First-principles data

Calculations on stannite Cu2ZnSnSe4 (ε_[100] = -1.6%, uniaxial) with PET-MAD-S 1.6+D3(BJ) (machine-learned potential) yield an energy relative to the unstrained cell of 0.656 meV/atom and a uniaxial stress, positive in tension of -0.580 GPa.